Simulation summary

4H-SiC (P63mc), I on C's site, on the 2b site with 4 Si neighbours at a mean 1.88 Å
functional: HSE06 hybrid DFT
remark: this charge state isn't settled
r_min(I–Si), charge state q = +3: 2.40 Å
magnitude of the I displacement from its lattice site for defect charge +3: 0.02 Å
r_min(I–Si), charge state q = +2: 2.39 Å
magnitude of the I displacement from its lattice site for defect charge +2: 0.09 Å
r_min(I–Si), charge state q = +1: 2.40 Å
magnitude of the I displacement from its lattice site for defect charge +1: 0.09 Å